DFT results

tin gold fluoride (SnAu2F8) (P-1), 2D form, thickness 1 layer | rVV10 (remark: doubtful) | mean electron effective mass 3.02 electron masses
2H delafossite silver aluminium oxide, substitutional P impurity at the O site, 1 of 16 replaced | vdW-DF-cx (remark: doubtful: it includes the strain energy of another functional's geometry) | substitution energy 6.60 eV
lithium thallium bromide (Li3Tl2Br5) (C2/m), neutral Br vacancy (site 3 of 3), 30-site supercell, all Δμ = 0 relative to the elemental phases | HSE06 (remark: doubtful: it includes the strain energy of another functional's geometry) | formation energy 3.29 eV
Hf-Co-Au compound Hf2Co2Au (P4/mbm), (1 0 0) face, 3.5-Å-thick slab | HLE17 | density of states within about 0.2 eV of the Fermi level 0.668 states/eV per atom | largest spin moment on one atom 1.408 μB
Na3InP2O8 (C2/m), substitutional N impurity at the O site (site 3 of 3), 1 of 24 replaced | GW (G0W0 from r²SCAN) | calculated widest gap near the Fermi level 3.773 eV | calculated gap between filled and empty levels 3.773 eV
zirconium niobium oxide (ZrNb3O6) (R-3), substitutional Mo impurity at the Nb site, 1 of 12 replaced | r²SCAN+D3(BJ)-ATM | net spin moment of the cell 1 μB | largest spin moment on one atom 0.633 μB
CsClF6 (R-3m), (11-20) face, 8.6-Å-thick slab | PBEsol | electron affinity 4.93 eV
TiVO4 (Pmc21), Fe substituting for V, 1 in 4 | HSE06 | calculated widest gap near the Fermi level 1.961 eV | calculated gap between filled and empty levels 1.961 eV | net spin moment of the cell 7 μB | largest spin moment on one atom 4.039 μB
HfSeH2 (R3m), substitutional Sb impurity at the Se site, 1 of 16 replaced | r2SCAN | lattice constant a 3.475 Å | lattice constant c 13.85 Å | mean distance from the doped site to its 14 nearest neighbours 2.927 Å | change in volume per atom 0.857 %
strontium silver germanide (SrAg4Ge2) (Cmmm), (1 0 0) face, 4.4-Å-thick slab | r2SCAN | mean distance to the nearest neighbour 2.678 Å | distance between the film's outermost nuclei 2.298 Å | shortest distance between two atoms 2.558 Å
Ir-Rh-Ni-Al compound Ir2RhNiAl4 (P4mm), neutral Al vacancy (next to 6 Al, 4 Ir and 4 Ni), 32-site supercell, all Δμ = 0 relative to the elemental phases | MACE-MPA-0 (machine-learned potential) | formation energy 2.57 eV
HfMnIrRh (F-43m), (110) surface, 6.6 Å film | PBEsol | mean distance to the nearest neighbour 2.641 Å | distance between the film's outermost nuclei 4.538 Å | shortest distance between two atoms 2.593 Å
rubidium zinc hydride (Rb3ZnH5) (I4/mcm), substitutional Sb impurity at the Zn site, 1 of 4 replaced | SOGGA | calculated widest gap near the Fermi level 1.012 eV | calculated gap between filled and empty levels 0.450 eV
ordered Cd0.8Hg0.2S0.4Se0.6 (R3m) | r2SCAN | hole mass (harmonic mean over directions) 0.197 m_e
Cr-Ir-Rh compound CrIr2Rh (Ama2), substitutional Pd impurity at the Rh site, 1 of 8 replaced | r2SCAN | lattice constant a 4.316 Å | lattice constant b 9.393 Å | lattice constant c 5.413 Å | mean distance from the doped site to its 12 nearest neighbours 2.707 Å | change in volume per atom 0.418 %
ordered Ba3Hf0.5Zr1.5O7 (Amm2) | r2SCAN | density 6.487 g/cm³ | mean distance to the nearest neighbour 2.257 Å | lattice constant a 5.930 Å | lattice constant b 5.930 Å | lattice constant c 21.84 Å | mean distance from Hf to its 6 nearest neighbours 2.085 Å
SrCu (P63/mmc) | r2SCAN | lattice constant a 4.272 Å | lattice constant c 15.79 Å
Y-Au-Al compound YAu2Al3 (P6/mmm), neutral Au interstitial, 54-site supercell, all Δμ = 0 relative to the elemental phases | PBEsol | formation energy -0.27 eV
cobalt gallium selenide (Co4GaSe8) (F-43m) | PET-OMat-S (machine-learned potential) | lowest optical phonon at the zone centre (negative if imaginary) 94.03 cm⁻¹
Mg-Ag-Cu compound Mg5Ag4Cu (P4/mmm) | PET-OMat-S (machine-learned potential) | lowest optical phonon at the zone centre (negative if imaginary) 52.78 cm⁻¹
yttrium manganese silicide (YMn2Si) (R3m), (11-20) face, 5.8-Å-thick slab | PBEsol (remark: doubtful) | work function 4.02 eV
tantalum monoarsenide (TaAs) (P6_3/mmc) | LDA (remark: doubtful: it includes the strain energy of another functional's geometry) | formation energy -0.53 eV per atom
Mn-Co compound Mn5Co2 (C2/c), (1 0 0) face, 10.7-Å-thick slab | MACE-MPA-0 (machine-learned potential) | surface energy 2.63 J/m²
YFe2GeP (I4mm), (1 0 0) face, 5.8-Å-thick slab | PBEsol (remark: doubtful) | work function 4.17 eV